* Sr2PAt in R-3m, S substituting for P, 1 in 7: r2SCAN cell length a 4.543 Å, lattice constant c 23.98 Å, average bond length at the dopant site (6 nearest neighbors) 3.076 Å, ΔV$_{atom}$/V$_{atom}$ -1.020 %
* orthorhombic Pd$_2$Cu$_3$Ga$_8$ in Cmmm, #65: PBEsol lowest optical phonon frequency at Γ (imaginary shown as negative) 53.89 1/cm
* trigonal Nb$_4$W$_2$Mo$_3$ in P-3m1, #164, Zr-for-Nb substitution (14-fold site), sublattice concentration 1/16: r2SCAN ΔE$_{sub}$ 0.52 eV
* orthorhombic V$_3$NiPt in Cmcm, #63: PET-OMat-S (machine-learned potential) (remark: doubtful: the cell and its end members may not have kept one structure) ΔH$_{mix}$ relative to V$_3$Ni$_2$ (I4/mmm) and V$_3$Pt$_2$ (I4/mmm) -26.20 meV/atom